Computed values

At the r²SCAN on HSE06 geometries level, Si-site Ti in β-silicon nitride [P6₃/m, No. 176] (charge -1, spin 1/2, about Cs symmetry, nucleus: N with 2 Si at 1.67 Å and 1 Ti at 1.94 Å, 1.94 Å from the atom with the most spin) shows a ¹⁴N nuclear quadrupole coupling constant of 1.25 MHz and an integrated spin magnetization in the atom's Voronoi volume of 0.011 electrons.
At the r²SCAN on HSE06 geometries level, a nitrogen–aluminum divacancy in w-aluminum nitride (charge -1, spin 1/2, about Cs symmetry, nucleus: N with 4 Al at 1.84 to 1.93 Å, 3.13 Å from the atom with the most spin, mean of 2 alike) shows a ¹⁴N nuclear quadrupole coupling constant of 0.47 MHz and an integrated spin magnetization in the atom's Voronoi volume of 0.032 electrons.
According to r²SCAN on HSE06 geometries, a Ga antisite on the N site in wurtzite gallium nitride (charge +1, spin 3/2, about C3v symmetry, nucleus: N with 4 Ga at 1.92 to 1.95 Å, 3.23 Å from the atom with the most spin, mean of 3 alike) has a ¹⁴N nuclear quadrupole coupling constant of 0.57 MHz and an integrated spin magnetization in the atom's Voronoi volume of 0.085 electrons.